Computed values

Task: estimate the r2SCAN result for TiNb₂Si₃Ge₃ (No. 5).
Answer: bulk modulus 158 GPa

Task: estimate the HSE06 result for a neutral vacant nitrogen site (Va_N) (next to 3 Hf and 3 Y) in Y₂HfN₃ (No. 164) (24-site supercell).
Answer: density of states within about 0.4 eV of the Fermi level 0.193 states/eV per atom